PET-MAD-S 1.6 (machine-learned potential) run on Pd6BBi2 in Fm-3m, Sn substituting for Bi, 1 of 8 replaced finished: substitution energy E_sub = -0.82 eV